Simulation summary

BEEF-vdW gives a neutral Br-on-Ir antisite in K2IrBr6 (C2/m) (36-atom cell) (remark: doubtful) a net spin magnetic moment per cell of 1.63 μ_B.

GGA-PBEsol gives Nb substituting for Ge in GeS2 (I-42d) (1 in 10) a net spin magnetic moment per cell of 1 μ_B and a highest spin moment of any atom of 0.438 μ_B.

r2SCAN meta-GGA gives Lu_i (q = 0) in La3LuO6 (R-3) (40-atom cell) a net spin magnetic moment per cell of 1 μ_B and a highest spin moment of any atom of 0.029 μ_B.

r2SCAN meta-GGA predicts that a neutral Cu-on-Sr antisite in SrCuBiS3 (Cmcm) (36-atom cell) has a net spin magnetic moment per cell of 1 μ_B and a highest spin moment of any atom of 0.311 μ_B.